Mg2Y6C in C2/m was studied in PET-OMat-S (machine-learned potential), where its formation energy equals -0.15 eV per atom.

Neutral antisite Sb on the Ga sublattice in gallium aluminum antimonide GaAl5Sb6 in No. 146 (48-atom cell, from the pure elements) was studied in optB86b-vdW (remark: doubtful: it includes the strain energy of another functional's geometry), where its formation energy equals 1.65 eV.